Formula & Space group & Case & Method & ²⁵Mg quadrupolar coupling constant CQ [MHz] & Voronoi spin population of the atom [electrons] \\
\hline
MgO & Fm-3m & B on Mg's site, charge 0, spin 1/2, about C3v symmetry, nucleus: Mg with 6 O at 2.05 to 2.38 Å, 3.89 Å from the atom with the most spin, mean of 3 alike & DD-PBE0 on HSE06 geometries & 7.87 & 0.005 \\